Computed values

| compound | symmetry | case | theory | result |
|---|---|---|---|---|
| InGa2AlSb4 | R3m | -2% uniaxial strain along [11-20] | MACE-MPA-0 (machine-learned potential) | volume per atom 31.0 Å^3/atom |
| MgS | Fm-3m | on the lattice of MgSe | PW91 | calculated energy gap 2.29 eV |